Computed values

Chevrel-phase Mo₆SnSe₈ was studied in r2SCAN+rVV10, where its energy of formation equals -0.57 eV/atom.

Within an optimally tuned hybrid (PBE-based, with a spin-orbit correction), YLiO₂ (Pnma, orthorhombic) is found to have a calculated excess of the least direct gap over the band gap, by the optimally tuned hybrid of 0.02 eV.

Within r2SCAN meta-GGA, Rh₂Sb (Pnma, orthorhombic) is found to have a density of 11.28 g/cm³, a cohesive energy of 4.85 eV/atom and a states at Fermi level of 0.62 per eV per atom.

Within HSE06 trap levels in a Markov noise model with charge-sheet steps, lone Sn in HfO2, 2 nm on 1.3 nm of SiO2 is found to have a log10 of the telegraph noise in µV of 1.96.

Within r2SCAN+rVV10, the (100) surface of LiAgO2 (P21/c) is found to have a surface energy of 1.07 J/m2.

Within our DFT code (PBEsol), ZrO2: monoclinic ZrO2 with 1 C and 2 Si added, and 2 Zr removed, structure 7b9678 is found to have an energy from the start of 0.40 eV.

Ca₄Sb₂BrCl (I4̄m2, tetragonal) (ion: Ca, by: vacancy) was studied in the learned potential PET-MAD (on structures that it relaxed and DFT didn't), where its migration barrier for Ca by vacancies, by a learned potential equals 0.78 eV and its migration barrier for Ca by vacancies in all three directions, by a learned potential equals 1.37 eV.

Within r2SCAN+rVV10, IrRhLa₂ (Fm3̄m, cubic) (non-spin-polarized) is found to have a density of 10.52 g/cm³, a cohesive energy of 6.11 eV/atom and a states at Fermi level of 0.433 per eV per atom.

Si: silicon with 1 C and 3 O added, and 1 Si removed, structure 1d1a78 was studied in our DFT code (PBEsol), where its energy from the start equals -0.19 eV.

GeO₂ (germania) (Pmmn, orthorhombic) was studied in HSE06+D3, where its net moment equals 0.00 μB/atom.

Pd₈P (P4/nmm, tetragonal) was studied in r2SCAN meta-GGA, where its volume equals 15.0 Å³/atom.

Within r2SCAN meta-GGA, OsLa₂SiAs (P4/nmm, tetragonal) is found to have a net moment of 0.00 μB/atom.

Within r2SCAN+rVV10, Rb₂CsBN₂ (P4₂/mnm, tetragonal) is found to have a volume of 22.9 Å³/atom.

Within r2SCAN meta-GGA, La3CuTiS7 (P63) is found to have a shear modulus of 29 GPa and a Young's modulus of 76 GPa.

Pt₂CsGe (R3̄m, rhombohedral) was studied in GGA-PBE, where its energy of formation equals -0.30 eV/atom.

CH3|Si1Ge1|H at −1.5% strain with 18×10¹² electrons per cm² was studied in VASP (PBE, rigid bands), where its gate voltage equals 3.52 V and its capacitance-equivalent thickness equals 1.63 nm.

HfRb₂O₃ (Pnma, orthorhombic) was studied in HSE06 hybrid DFT, where its calculated least direct gap equals 4.98 eV, its density equals 5.62 g/cm³ and its energy above competing phases equals -48 meV/atom.

Within HSE06 hybrid DFT, Pb6PtI14 (P-1) is found to have a calculated band gap of 2.24 eV.

Within r2SCAN+rVV10, Hg₂GeO₄ (C2/c, monoclinic) is found to have a density of 8.71 g/cm³, an energy above competing phases of 50 meV/atom and a cohesive energy of 3.44 eV/atom.

Within r2SCAN meta-GGA, ZnPtMg₂ (Fm3̄m, cubic) is found to have a density of 7.98 g/cm³, an energy above competing phases of 68 meV/atom, a cohesive energy of 3.19 eV/atom and a states at Fermi level of 0.27 per eV per atom.

cubic inverse perovskite Ca₃GeO was studied in r2SCAN meta-GGA, where its net moment equals 0.00 μB/atom.

Within r2SCAN+rVV10, AuCoO₂ (R3̄m, rhombohedral) is found to have an energy of formation of -0.97 eV/atom.

CrAg₂O₅ (C2/m, monoclinic) was studied in r2SCAN meta-GGA, where its energy of formation equals -0.94 eV/atom.

Cu₂ICl (I4̄2d, tetragonal) (ion: Cu, by: vacancy) was studied in the learned potential PET-MAD (on structures that it relaxed and DFT didn't), where its migration barrier for Cu by vacancies, by a learned potential equals 0.09 eV and its migration barrier for Cu by vacancies in all three directions, by a learned potential equals 0.09 eV.